Computed values

According to LAK on r2SCAN geometries, an O atom (bonded to 2 In, 1 Ga and 1 Zn; 2.75 Å from the defect) at an O vacancy holding two H (charge 0; as two H on metals; the missing O was bonded to 2 Ga and 1 Zn; nearest metals Ga at 1.9 Å, Zn at 2.1 Å, Ga at 2.5 Å, Ga at 3.1 Å and Zn at 3.4 Å) in InGaZnO4 in the amorphous state (remark: such values missed their lab check; a learned potential made the glass) has a quadrupole coupling C_Q of ¹⁷O of -2.50 MHz.